First-principles data

With HSE06 on r²SCAN geometries, we obtain for an In atom (bonded to 4 O and 1 H; to 5 O without the defect; 1.90 Å from the defect) at an O vacancy holding one H (charge +1; as H on metal; the missing O was bonded to 1 In, 1 Ga and 1 Zn; nearest metals Zn at 1.9 Å, In at 2.1 Å, Ga at 2.7 Å, Zn at 3.4 Å and Zn at 3.4 Å) in amorphous InGaZnO4 of low density (5.53 g/cm³) (remark: such values missed their lab check, which had only other elements; a learned potential made the glass; includes a lasting rearrangement of the glass) a ¹¹⁵In C_Q of -285 MHz.

Calculations on CH2C(CH2)NH2 adspecies on the Si termination of CoSi2(111) with rev-vdW-DF2 (remark: this method missed its lab check) yield a ΔE_f (vs. CH4(g), NH3(g), H2(g)) of 2.30 eV.

Calculations on a near-interface C dangling bond backed by three Si, SiO2 on the polar faces of 4H-SiC, model 3 (0.7 Å into the 4H-SiC from interface 2, the C face, (000-1), of 4H-SiC against SiO2, total charge 0, reaction: C• + H2 → C-H + H) with RPBE (remark: one path at one site in one model; the same calculation in HSE06 missed its lab check) yield a forward activation energy of 0.29 eV, an E_TS − E_FS of 0.09 eV and a ΔE = E_final − E_initial of 0.20 eV.

Calculations on a S-on-C substitution in 4H-silicon carbide (4H polytype, hexagonal (h) C site, neutral) with r²SCAN yield a S self-force constant along the softest principal axis of 13.2 eV/Å², an on-site force constant of S along the intermediate principal axis of 20.6 eV/Å² and an on-site spring constant k_max of sulfur in the direction of greatest stiffness of 20.7 eV/Å².

With ωB97M-V//ωB97X-D3(BJ), we obtain for the dissociation of gaseous TiCl2(OH)2⁻ into TiCl2(OH) and OH⁻ (remark: not checked against measurements) a 0 K dissociation energy of 4.52 eV.

With PW6B95-D3(BJ)//ωB97X-D3(BJ), we obtain for the bimolecular gas-phase abstraction step SiCl3 + NbF5 → SiCl3F + NbF4 (remark: the same calculation in ωB97M-V missed its lab check on transition metals' reaction enthalpies) a ΔH_r(T = 298 K) of -124.8 kJ/mol.

With r²SCAN+rVV10, we obtain for wurtzite GaN with In on 8.33% of the cation sites ((0001) film at -2% biaxial strain, one quasi-random Ga44In4N48 cell, single domain) a frozen-ion piezoelectric stress coefficient e33 of -0.93 C/m2, an ion-relaxation contribution to e33 of 1.55 C/m2 and a C33 at fixed internal atomic coordinates of 486 GPa.

With ωB97M-V/SMD//B3LYP-D4, we obtain for the fourth transition state in the aqueous cleavage of the Al-O bond of Al(OH)2(H2O)-OSi(OH)3 (a cluster model of a silicate of Al) by HF2⁻ with NH4⁺ (3 further explicit waters, etchant at 1 mol/L, its parts already together, a path on which the metal first binds the new group; at this point: Al-O breaks) an Al-O Wiberg bond order (bond to the leaving group) of 0.14, an IAO partial charge of the central Al of 1.56 e and an IAO charge on the leaving O of -0.88 e.

With LAK on r²SCAN geometries, we obtain for an O atom (bonded to 1 In, 2 Ga and 1 Zn; 2.84 Å from the defect) at an O vacancy holding two H (charge +2; as one H on metal and a hydroxyl; the missing O was bonded to 2 In and 2 Ga; nearest metals Ga at 1.8 Å, Ga at 2.2 Å, In at 2.4 Å, In at 2.5 Å and Zn at 3.5 Å) in amorphous oxide with a metal composition of In:Ga:Zn = 4:2:3 (remark: such values missed their lab check; a learned potential made the glass) a ¹⁷O quadrupolar coupling constant C_Q of -2.93 MHz.

Calculations on an O atom (bonded to 3 Ga at 1.88 to 1.89 Å) in amorphous oxide with a metal composition of In:Ga:Zn = 1:2:1 (defect-free, quenched sample 2) with r²SCAN with semicore states (remark: such values missed their lab check; a learned potential made the glass) yield a ¹⁷O quadrupolar coupling constant C_Q of 5.81 MHz.

Calculations on the Σ79 (10 7 3)[-111] symmetric tilt grain boundary in bcc W with GGA-PBEsol (remark: not checked against measurements) yield a work of separation of 5.03 J/m².

Calculations on vanadium (V, which isn't a vacancy) on Hf's site in monoclinic HfO2 (P21/c) with r²SCAN with HSE06 band edges (remark: less sure for a partly filled d or f shell; the host's gap may be too narrow; this method missed its lab check) yield a (+/0) thermodynamic transition level above the valence band edge of 1.95 eV, a (+/0) thermodynamic transition level below the conduction band edge of 3.74 eV, a (0/−) thermodynamic transition level above the valence band edge of 2.67 eV, a (0/−) thermodynamic transition level below the conduction band edge of 3.02 eV, a (−/2−) thermodynamic transition level above the valence band edge of 4.51 eV and a (−/2−) thermodynamic transition level below the conduction band edge of 1.17 eV.

With r²SCAN ΔSCF on r²SCAN+rVV10 geometries, we obtain for an S atom (in CH3O3S; bonded to 3 O and C) of the adsorbed product of the step OH* + MeSO3H → O3SMe* + H2O on OH-terminated bixbyite In2O3(111) with a bridging OH density of 3.4 nm⁻² (coverage 0.56 per nm²) (remark: not checked against measurements; the product may have lower forms) a S 2p3/2 CLS (ref.: S bonded to 3 O and C in MeSO3H gas) of -1.56 eV, an initial-state part of the S 2p3/2 shift (relative to S bonded to 3 O and C in gaseous MeSO3H) of -0.07 eV and a final-state (screening) part of the S 2p3/2 shift (relative to S bonded to 3 O and C in gaseous MeSO3H) of -1.49 eV.

With r²SCAN, we obtain for polar orthorhombic (Pca21) HfO2 with Gd on 6.25% of the cation sites, Ce on 3.12% of the cation sites and compensating vacancies on 1.56% of the O sites (stress-free, one quasi-random Hf29Gd2CeO63 cell, uniform polarization reversal through the tetragonal structure) (remark: the same calculation in r2SCAN+rVV10 missed its lab check; real films switch at far lower fields) an ideal coercive field from the steepest point of the switching energy profile, forward of 14.1 MV/cm and an E_c (intrinsic, max. path slope, backward) of 10.2 MV/cm.

With rev-vdW-DF2, we obtain for the reaction (EtCp)* + O* → cyclo[C(CHCH3)CHCHCHCH]* + OH* on Mo(110) (remark: this method missed its lab check) an activation energy E_a (reference: reactants adsorbed separately) of 1.12 eV.

With r²SCAN ΔSCF on HSE06 geometries, we obtain for a Hf atom (bonded to 5 O at 1.96 to 2.12 Å; 2.9 Å from the defect's centre; 2.2 Å into the amorphous HfO2 from the interface) at an O vacancy with added H (charge +3; 0.2 Å into the amorphous InGaZnO4 from the interface) in a stack of bilayer of a-HfO2 on top of a-InGaZnO4 (remark: atoms' shifts narrowly missed their lab check; one small model of the interface; includes a wider rearrangement of the stack; atoms move off their sites; the passivant doesn't stay bonded at the defect; the frozen core made Hf's shifts 21% too large in test molecules) a ΔE_B(Hf 4f) referenced to the average line position inside the a-HfO2 layer without the defect of 0.17 eV.

Calculations on Zr_Mo in free-standing monolayer 2H-MoS2 with dielectric-dependent range-separated hybrid r²SCAN (remark: such values missed their lab check) yield a (+/0) thermodynamic transition level above the valence band edge of 0.26 eV, a (+/0) thermodynamic transition level below the conduction band edge of 2.49 eV, a vacuum-referenced (+1/0) charge transition level of -6.40 eV, a (0/−) thermodynamic transition level above the valence band edge of 1.16 eV, a (0/−) thermodynamic transition level below the conduction band edge of 1.60 eV and a vacuum-referenced (0/-1) charge transition level of -5.50 eV.

With r²SCAN+rVV10, we obtain for WCl6 on NH-covered TiN(111) (θ = 1 ML NH, next-layer N sites) (coverage 1.08 per nm², intact) (remark: an idealized termination) a shortest H-bond distance r(H···Cl), surface N-H donor of 2.42 angstrom and a largest Δr(W–Cl) upon adsorption of 0.129 angstrom.

Calculations on a random distribution of calcium vacancies in cubic Al2Ca (Fd-3m) (5.9 per 100 lattice sites, or 18% of the Ca sites) with GGA-PBEsol yield an electronic density of states at the Fermi energy, N(E_F) of 0.59 states/(eV atom).

Calculations on an isolated pair of neutral Cr and Ru atoms (lowest electronic state found, relative to the separate atoms) with scalar-relativistic r²SCAN (remark: not checked against measurements) yield a pair potential V(r) at r = 2 Å of -1.659 eV.

With r²SCAN+rVV10//rev-vdW-DF2, we obtain for SiF2I(a) → SiFI(a) + F(a) on the Si-terminated (111) face of TiSi2, Strukturbericht C54 (remark: the same calculation in rev-vdW-DF2 missed its lab check) an E_a from the adsorbed reactant of 0.56 eV.

Calculations on HfCl4 adsorbed on a full inhibitor layer of trichloro(propyl)silane (bound by Si(nPr)Cl3 → SiC3H7Cl* + 2 Cl*; 1.3 per nm²) on bare Ru(0001) slab (1.57 nm² cell) with r²SCAN+rVV10 (remark: not checked against measurements; the inhibitors move aside, over an unknown barrier) yield an energy change on adsorption of the intact molecule (negative if bound) of -2.41 eV.

With a collision-limit estimate on ωB97M(2)//PBE0-D3(BJ), we obtain for the gas-phase reaction As(OH)3 → As(OH)2 + OH (remark: not checked against measurements) a log10 of the upper limit to the high-pressure-limit rate constant (s⁻¹) at 200 °C of -24.5, a log10 of the upper limit to the high-pressure-limit rate constant (s⁻¹) at 300 °C of -17.0 and a log10 of the upper limit to the high-pressure-limit rate constant (s⁻¹) at 400 °C of -11.8.

Calculations on a P interstitial in zinc-blende indium(III) arsenide with DD-RSH-CAM (remark: a lower state may be missing; this method missed its lab check) yield a highest stable charge state of 1 e and a lower limit of the stable charge states of 0.00 e.

With HSE, we obtain for O vacancy near the amorphous SiO2/amorphous InGaZnO4 interface (6.4 Å into the amorphous InGaZnO4 from interface 1, total charge 0, reaction: the O vacancy + H2 → 2 H on its cations) (remark: one path at one site in one model; not checked against measurements) an E_TS relative to neutral site + H2(g) of 1.59 eV and an E_FS − E(site⁰) − E(H2, gas) of 0.27 eV.

Calculations on thermal ALD of Rh on Rh(111) from RhH(PF3)4, then O2, then NH3 (doses: 10 Pa for 2 s then 100 Pa for 10 s then 100 Pa for 10 s, with 5 s purges) with a mean-field microkinetic model on optB88-vdW//rev-vdW-DF2 (worse than guessing on published processes) (remark: this model missed its lab check; no growth of Rh, with solid RhO2 favoured; that may be false, as this functional puts deposition too far uphill; the precursor alone deposits more if its residues can form a compound) yield a net Rh growth per cycle at 300 °C of 0.10 atoms/nm².

With r²SCAN-D4//ωB97X-D3(BJ), we obtain for the gas-phase dissociative ionization e⁻ + Ir(acac) → Ir⁺ + acac + 2 e⁻ (acac: acetylacetonato) (remark: not checked against measurements; includes a large, rough spin-orbit shift; a ground state's spin is unsure) a 0 K thermochemical limit for the reaction of 12.27 eV.

Calculations on a H interstitial in cubic carbon (Fd-3m) (charge 0, spin 1/2, about D3d symmetry, nucleus: C with 4 C at 1.52 to 1.55 Å, 2.29 Å from the atom with the most spin, mean of 6 alike) with PBEsol on HSE06 geometries yield a carbon-13 contact hyperfine coupling of 18.7 MHz, an anisotropic ¹³C HFC A_aniso (A∥ = A_iso + 2A_aniso) of 1.63 MHz and a local spin population from Voronoi analysis of 0.016 electrons.

With ωB97M-V/C-PCM//B3LYP-D4, we obtain for Si-N bond breaking by H2O (aqueous, Si3N4 cluster model Si(NH2)3-NHSiF3) (3 further explicit waters, in pure water, associative path) (remark: this method missed its lab check) a Gibbs energy change ΔG for forming the prereaction complex from the separated reactants at 25 °C of 19.9 kJ/mol, a ΔG of TS1 for Si-O bond formation at 25 °C with respect to the separate reactants of 87.5 kJ/mol, a relative Gibbs energy of intermediate 1 (adduct, 25 °C, separated reactants = 0) of 82.0 kJ/mol, a Gibbs free energy of the second intermediate (adduct) relative to the separated reactants at 25 °C of 6.0 kJ/mol, a ΔG‡ for Si-N bond cleavage via TS3 measured from the separated reactants at 25 °C of 84.0 kJ/mol and a free energy of the product complex with respect to the isolated reactants at 25 °C of -31.4 kJ/mol.

Calculations on polar orthorhombic (Pca21) HfO2 with Zr on 25% of the cation sites (stress-free, one quasi-random Hf24Zr8O64 cell, uniform polarization reversal through the tetragonal structure) with GGA-PBEsol (remark: not checked against measurements) yield a ferroelectric switching barrier of 69.1 meV per formula unit, a reaction energy of polarization switching, E_final − E_initial, without dopant rearrangement of -0.1 meV per formula unit and a ½ΔP on switching, c-axis component of 54.4 μC cm⁻².

Calculations on a Zn atom (bonded to 4 O; 3.34 Å from the defect) at an O vacancy (charge 0; the missing O was bonded to 4 Zn; nearest metals Zn at 1.5 Å, Zn at 1.8 Å, Zn at 1.9 Å, Zn at 3.2 Å and Zn at 3.3 Å) in amorphous In-Ga-Zn oxide (In:Ga:Zn = 1:1:4) with r²SCAN (remark: such values missed their lab check; a learned potential made the glass) yield a C_Q (e²qQ/h) of ⁶⁷Zn of -34.3 MHz and an electric field gradient asymmetry parameter of 0.77.

With ωB97M-V//PBE0-D3(BJ), we obtain for the gas-phase reaction Hf(OEt)4 + H2O → Hf(OH)(OEt)3 + EtOH (remark: not checked against measurements; the saddle lies below the separated products; the reactants first form a complex; the barrier from the reactants' complex may be much higher) an apparent enthalpy barrier of the single step at 298 K, relative to infinitely separated reactants of -14.1 kJ/mol, a one-step Gibbs activation energy at 298 K and 1 bar with respect to the free reactants of 38 kJ/mol, a one-step Gibbs activation energy at 500 K and 1 bar with respect to the free reactants of 74 kJ/mol and a one-step Gibbs activation energy at 700 K and 1 bar with respect to the free reactants of 109 kJ/mol.